Calculated properties

a mean-field microkinetic model on RPBE//rev-vdW-DF2 (worse than guessing on published processes) predicts that Al3Ta thermal ALD on Al-terminated Al3Ta(110) with a TaCp(CO)4/purge/AlH(CH3)2/purge cycle (doses: 10 Pa for 2 s then 100 Pa for 10 s, with 5 s purges) (remark: this model missed its lab check; the model has no sink for the precursor's carbon, so any that stays limits growth; no growth of Al3Ta; that may be false, as this functional puts deposition too far uphill) has a net Al deposition per ALD cycle at 100 °C of 0.00 atoms/nm² and a net Ta deposition per ALD cycle at 100 °C of 0.00 atoms/nm².
HSE gives an As substitutional on Hf in hafnium zirconate (HfZrO4) in P-1, triclinic (ordered structure, atoms exchanged with the bulk elements) (remark: a hybrid suits this metal reservoir poorly; not checked against measurements) a defect formation energy with E_F halfway between the VBM and CBM of 8.24 eV, a stable charge state q at midgap E_F of -1 e, a formation energy (charge +1, Fermi level at VBM) of 6.25 eV and a formation energy (charge -1, Fermi level at VBM) of 10.97 eV.
HSE06 ΔSCF on r2SCAN+rVV10 geometries predicts that a surface O atom (bonded to 2 Al, and to Ti of the adsorbate; accepting an H bond from O; level with the adsorbate-free surface's top heavy atom) beside the adsorbed product of the step O-H* + O-TiCl3* → (O)2TiCl2* + HCl (earlier: TiCl4 binds at O-H and loses Cl as HCl) on hydroxylated (0001) surface of α-Al2O3 with a bridging OH density of 15.3 nm⁻² (adsorbate coverage of 0.73 per nm²) (remark: its lab check passed, but had no case like this; the product may have lower forms) has an E_B(O 1s) (adsorbate-free surface E_vac = 0, calibrated to one experimental line) of 534.35 eV and an O 1s chemical shift referenced to the substrate's own O 1s line of 0.20 eV.
RPBE on rescaled r2SCAN geometries predicts that a free-standing [110] nanowire (d = 0.81 nm) of cobalt monosilicide (CoSi) in P213, cubic (30 atoms/cell, cell formula Co15Si15) (remark: not checked against measurements) has an energy per atom relative to the bulk crystal at 0 K of 0.711 eV per atom and an excess energy normalized by the nominal surface area at 0 K of 2.11 J/m².
GGA-PBEsol predicts that the band of the N-H stretch of NH bonded to two Si (9 modes per cell) on β-Si3N4(0001) with 6.0 F and 6.0 NH per nm² (cell covering 1.5 square nanometres) (remark: not checked against measurements; rough, from few k-points) has an infrared intensity per cell, sum of the two in-plane polarizations of 240 km/mol.
CCSD(T)//ωB97X-D3(BJ) predicts that gas-phase abstraction from SiH(CH3)3 by OH to form SiH(CH2)(CH3)2 and H2O has a H(products) − H(reactants) at 298 K of -72.3 kJ/mol.
r2SCAN + Landauer transport gives substitutional Mn on Sc sites at the Σ5 (310)[001] STGB in L1₂ Al3Sc (GB solute coverage = 0.95 atoms nm⁻²) (remark: this method missed its lab check on pure metals' clean boundaries; what a magnetic solute adds depends strongly on the functional; may not be converged) an AR_↑ of 4.09 fΩ m² and a specific resistance, ↓ spin channel only of 3.70 fΩ m².
r²SCAN gives the molecular O2 interstitial defect in amorphous InZnO (In/Zn = 1/1) (at the edge of a void, where it stays an S = 1 O2 molecule at net charge 0, neither O attached to a metal, electron chemical potential at the CBM, O2 gas reservoir) (remark: a learned potential made the glass; not checked against measurements, and a related check on crystals missed; without dispersion; one site in one model) an E_f (q = 0) of 2.00 eV and an E_f (q = -1) of 0.27 eV.
r2SCAN on r2SCAN+rVV10 geometries gives a polar o-phase (Pca21) HfO2 (010) film with 2 layers of metal ions and vacuum on both sides (in-plane variable-cell relaxation, area A taken as cut, bare surfaces, polar axis ∥ [001]) (remark: not checked against measurements; the film left that phase as it relaxed, and what it became depends on the search) a surface excess energy per unit area relative to the parent crystal, averaged over both sides of 1.829 J/m², a relative energy with the bulk monoclinic (P21/c) phase set to zero of 1564.3 meV per cation and an absolute difference in E_vac between the top and bottom surfaces of 0.01 eV.
LAK on r2SCAN geometries gives an O vacancy holding one H (charge 0; as H on metal; the missing O was bonded to 1 In, 2 Ga and 1 Zn; nearest metals Ga at 1.8 Å, In at 2.5 Å, Ga at 2.6 Å, Zn at 2.6 Å and Zn at 3.3 Å) in a-InGaZnO4 (low density, 5.53 g/cc) (remark: not checked against measurements; a learned potential made the glass; it may ionize in a larger cell; this form is never the stable one in HSE06) a square root of the second central moment of the full EPR spectrum due to In, Ga and H hyperfine interactions of 476.9 mT, an RMS field spread σ_B of the whole In, Ga and H EPR hyperfine pattern about its center of gravity (largest single-nucleus contribution excluded) of 8.2 mT and a spin delocalization (participation ratio, fraction of the ~170-atom cell) of 0.033.
transition-state theory on rev-vdW-DF2//r2SCAN+rVV10 predicts that the reaction Hf(NEtMe)4 → Hf(NEtMe)3* + NEtMe* (Hf(NEtMe)4 = tetrakis(ethylmethylamido)hafnium) at a full inhibitor layer of bis(dimethylamino)dimethylsilane (bound by SiMe2(NMe2)2 → SiC4H12N* + C2H6N*; 1.3 per nm²) on bare (110) face of tungsten (1.48 nm² periodic slab, gas held at 10 Pa) (remark: not checked against measurements; an unconfirmed saddle; the inhibitors move aside, over an unknown barrier; the top may be a constrained point on the way into the layer; with estimated vibrations) has a log10 of the first-order rate constant for reaction of the adsorbed species, in s⁻¹, at 250 °C of -17.2.
HSE06 on r2SCAN geometries predicts that W-substituted InGaZnO4 (R3m, 25% of the In sublattice, 3.1×10²¹ cm⁻³) (host crystal with unmixed Ga and Zn layers at its undoped r2SCAN lattice constants, regularly spaced neutral dopants, without spin-orbit effects) (remark: this method missed its lab check; dopant states pin the Fermi level, so the carrier count is an estimate) has a rigid-band optical mass m*_opt along c of the undoped crystal at matched electron density of 0.275 m₀ and an optical mass tensor component normal to c for undoped host bands rigidly filled to the same electron density of 0.274 m₀.